First-principles data

| Crystal | Symmetry | Method | Result | observed |
|---|---|---|---|---|
| LiBO2 | C2 | r²SCAN+rVV10 | density 2.62 g/cm³; cohesive energy 5.94 eV/atom | LiBO2 (P21/c): density 2.18 g/cm³ |
| orthorhombic lanthanum chromite | - | r2SCAN | density 6.75 g/cm³; energy above competing phases -126 meV/atom; cohesive energy 6.37 eV/atom | density 6.74 g/cm³ (perovskite) |
| hexagonal Ni2SbTe | P-6m2 | r²SCAN+rVV10 | width of the hyperbolic range of photon energy 0.00 eV; chroma C* 21; lightness L* 82; redness a* -3; yellowness b* 20; least plasma energy over polarisations 5.20 eV | - |
| LiBeF3 | Ama2 | r²SCAN+rVV10 | lowest optical vibration at Γ 24 cm⁻¹; highest vibration at Γ, with the longitudinal shift 977 cm⁻¹ | - |